Calculations on C11H12ClN3S2 [P-1] with r2SCAN+rVV10 yield an elastic tensor component C<sub>24</sub> of 3.0 GPa, an elastic tensor component C<sub>25</sub> of -1.7 GPa, an elastic tensor component C<sub>26</sub> of -4.9 GPa, an elastic tensor component C<sub>34</sub> of 3.9 GPa, an elastic tensor component C<sub>35</sub> of 1.9 GPa and an elastic tensor component C<sub>36</sub> of -0.5 GPa.
With DFT (r2SCAN), we obtain for Mg3BiN [Pm-3m] an elastic tensor component C<sub>11</sub> of 144 GPa, an elastic tensor component C<sub>12</sub> of 49.2 GPa and an elastic tensor component C<sub>44</sub> of 73.9 GPa.
With DFT (r2SCAN), we obtain for Sr<sub>4</sub>Zn<sub>3</sub>Si<sub>5</sub> [P-6m2] an elastic tensor component C<sub>11</sub> of 114 GPa, an elastic tensor component C<sub>12</sub> of 37.5 GPa, an elastic tensor component C<sub>13</sub> of 24.8 GPa, an elastic tensor component C<sub>33</sub> of 90.5 GPa and an elastic tensor component C<sub>44</sub> of 38.2 GPa.
Calculations on manganese(II) perrhenate (MnRe<sub>2</sub>O<sub>8</sub>) [C2/m] with r2SCAN+U+rVV10 yield an elastic tensor component C<sub>44</sub> of 28.2 GPa, an elastic tensor component C<sub>55</sub> of 20.9 GPa, an elastic tensor component C<sub>66</sub> of 29.7 GPa, an elastic tensor component C<sub>15</sub> of 4.6 GPa, an elastic tensor component C<sub>25</sub> of -18.5 GPa and an elastic tensor component C<sub>35</sub> of -1.9 GPa.